Simulation summary

compound & case & theory & remark & result \\
\hline
single interstitial Co atom in a-Al$_{2}$SiO$_{5}$ & ground-state site in each structural model, averaged over models & HSE06 on r²SCAN geometries & not checked against measurements; a learned potential made the glass & transition level ε(+/2+) measured from the VBM 3.39 eV; transition level ε(-/+) measured from the VBM 4.32 eV \\
elementary step AlCl₄* → AlCl₃* + Cl* on the Al/Cu-terminated θ-CuAl₂(101) surface & - & r²SCAN+rVV10//rev-vdW-DF2 & the same calculation in rev-vdW-DF2 missed its lab check & activation barrier relative to the adsorbed reactant 0.09 eV \\